[r²SCAN] CsCl-type NiAl(110) with one adsorbed F atom per cell, 93 Å² surface cell: mean Al-F bond length between added atoms and substrate = 1.68 Å
[HSE06-D3(BJ)//r2SCAN+rVV10] Si(111):Cl with one Cl per top Si, etch step H(g) → H (on the site's own Si), with the surface's Si-Si (the named bond) parted (the first reaction of H• near the Si-Si back bond of (*Si)2SiCl2; once the site has reacted with 1 Cl2), 1.15 nm² surface cell (remark: this method missed its lab check on barriers; an adsorbed atom starts beneath the surface; another bond may react more easily; includes the strain of a crowded layer; its electronic state is in doubt; semilocal DFT tends to lower or remove radicals' barriers; the path was followed in a higher electronic state): barrier height for the reverse reaction = 2.35 eV